## monoclinic Sc7GaN8 (C2/m, no. 12)
HISS results
theoretical widest gap in the density of states around E_F: 1.824 eV
theoretical HOMO-LUMO gap: 1.824 eV

## monoclinic Be6Hg2MgZn3Te12 (Cm, no. 8)
r²SCAN+SOC results
remark: doubtful: it includes the strain energy of another functional's geometry
mixing energy relative to Be3HgZn2Te6 and Be3HgMg2Te6 in the P3m1 structure: 2.526 meV/atom

## tetragonal Pt9AlSn2 (P4/mmm, no. 123)
r²SCAN+rVV10 results
density of electronic states g(E) within roughly 0.4 eV on either side of the Fermi level: 0.394 states/eV per atom

## Cd2ZnSeTe2 (Cmc21), (010) surface, 11.4 Å film
GGA-PBEsol results
CBM depth below vacuum: 4.06 eV

## orthorhombic Ti15In6Bi2As (Fmmm, no. 69)
GGA-PBEsol results
volume: 17.8 Å³/atom

## Cu3Au-type Ni3Sn, calcium on the nickel site (CaNi), 16.7% Ca substitution
LDA results
density of electronic states g(E) within roughly 0.4 eV on either side of the Fermi level: 0.737 states/eV per atom

## (110)-oriented orthorhombic Mg2Y3Au2AgIn surface (Amm2, no. 38), 5.8 Å thin film
HSE results
density of electronic states g(E) within roughly 0.2 eV on either side of the Fermi level: 0.649 states/eV per atom

## SnPt3S2Se6 (Pm), sheet, 1 layer
r²SCAN+D3(BJ)+SOC results
remark: doubtful: it includes the strain energy of another functional's geometry
ΔH_f: -0.37 eV/atom

## Ti2AlC MAX phase, gold on the titanium site (AuTi), substituted fraction x = 1/16
PBEsol+DMFT results
largest local d moment surviving at long times in the paramagnet: 0.116 μ_B
largest instantaneous d-shell moment m_inst: 1.559 μ_B

## Mn3FeB2C2 (Pm)
r²SCAN results
magnetic moment: 1.43 Bohr magnetons per atom

## ramsdellite-type titanium dioxide, rhodium on the titanium site (RhTi), substituted fraction x = 1/8
r²SCAN results
total spin magnetic moment of the cell: 1 μ_B
max. atomic spin moment m_s: 0.556 μ_B

## Zn2Ge3O8 (C2/m)
MACE-MPA-0 (machine-learned potential) results
G_H: 39.43 GPa
VRH Young's modulus: 108.0 GPa
VRH Poisson's ratio: 0.369
longitudinal wave velocity of the polycrystalline aggregate: 5.827 km s⁻¹
transverse acoustic velocity v_T in polycrystalline form: 2.656 km s⁻¹
θ_D from the mean sound velocity: 402.1 K

## B11 TiAu (P4/nmm), Pd substituting for Ti, 1 in 16
r²SCAN results
density of electronic states g(E) within roughly 0.4 eV on either side of the Fermi level: 0.652 states/eV per atom

## monoclinic ScSbS3 (C2/m, no. 12)
evGW@r²SCAN results
theoretical energy gap: 1.42 eV

## orthorhombic Ba2GaSi3 (Fmmm, no. 69), neutral gallium interstitial (Ga_{i}), 24-atom cell, chemical potentials of the pure elements
LDA results
remark: doubtful: it includes the strain energy of another functional's geometry
energy of formation: 2.84 eV

## SrW2O6 (C2/m), (010) surface, 8.8 Å film
HSE results
theoretical E_g^dir: 3.012 eV